Compound & Symmetry & System & Method & Remark & Result & measured \\
\hline
red lead (Pb$_{3}$O$_{4}$) & - & - & DFT-LDA & doubtful: it includes the strain energy of another functional's geometry & E$_{f}$ -1.2 eV/atom & formation enthalpy = -718.4 kJ/mol, or -1.064 eV/atom (298.15 K) \\
MoTaNbAlC$_{3}$ & No. 6 & - & DFT (PBEsol) & - & electronic density of states near the Fermi level (within about 0.4 eV) 0.364 states/eV per atom; enthalpy of mixing ΔH$_{mix}$ from the R3m end members MoNb$_{2}$AlC$_{3}$ and MoTa$_{2}$AlC$_{3}$ -0.935 meV/atom & - \\
SrPdIn & No. 187 & neutral palladium vacancy, simulation box of 36 atoms & HSE12s & - & electronic density of states near the Fermi level (within about 0.4 eV) 0.553 states/eV per atom & - \\
NbFeIrAl & F-43m & neutral Nb vacancy, 32-atom cell, from the pure elements & DFT (r2SCAN) & doubtful & formation energy E$_{f}$ 1.9 eV & - \\
AgInGa$_{2}$ & No. 123 & neutral indium antisite on the silver site, simulation box of 32 atoms & r2SCAN+D3(BJ) & - & electronic density of states near the Fermi level (within about 0.4 eV) 0.341 states/eV per atom & - \\
Ta$_{2}$Ir$_{2}$AlSb & No. 122 & (110) slab, 6.4 Å thick film & HSEsol & - & theoretical bandgap 0.0 eV & - \\
GaB$_{2}$P$_{2}$Sb & No. 156 & (11$\bar{2}$0) slab, 5.4 Å thick film & DFT-LDA & doubtful: it includes the strain energy of another functional's geometry & E$_{surf}$ 1.0 J m-2 & - \\
β-silylpotassium & - & neutral native hydrogen interstitial, simulation box of 40 atoms & GW (G0W0 from r2SCAN) & - & theoretical largest gap near E$_{F}$ 1.880 eV; theoretical HOMO-LUMO gap 1.880 eV & - \\
MnNi$_{6}$Ga & No. 123 & copper substituting for nickel (next to 4 Mn and 8 Ni), substitution level 1/24 & DFT (PBEsol) & - & substitution energy E$_{sub}$ 0.2 eV & - \\
Ba2AuO2Br & R-3m & (11-20) surface, 8.6 Å film & hybrid DFT (HSE06) & - & EA 1.1 eV & - \\
Co$_{2}$HfSi$_{2}$ & No. 139 & silver substituting for cobalt, substitution level 1/10 & hybrid DFT (HSE06) & - & substitution energy E$_{sub}$ 2.7 eV & - \\
SrCaGe & No. 189 & (10$\bar{1}$0) slab, 20.8 Å thick film & AM05 & - & theoretical bandgap 0.0 eV & - \\
MnAl$_{2}$Si & No. 194 & iron substituting for aluminum, substitution level 1/16 & DFT (r2SCAN) & doubtful & lattice parameter a 3.983 angstrom; length of lattice vector c 7.912 angstrom; avg. dopant–NN distance (11 neighbors) 2.586 angstrom; per-atom volume change ΔV/V$_{0}$ 0.223 % & - \\
beta-gallium(II) sulfide & - & calcium substituting for gallium, substitution level 1/16 & rVV10 & - & total spin magnetic moment of the cell 1 μ_B; highest spin moment of any atom 0.146 μ_B & - \\
AgCuF$_{3}$ & No. 62 & - & MGGAC & - & highest spin moment of any atom 0.788 μ_B & - \\
Rh$_{2}$AgZn$_{3}$ & No. 65 & (010) slab, 19.0 Å thick film & DFT (r2SCAN) & - & mean nearest-neighbour distance 2.576 angstrom; distance between the top and bottom atomic planes of the slab 17.40 angstrom; shortest interatomic distance d$_{min}$ 2.518 angstrom & - \\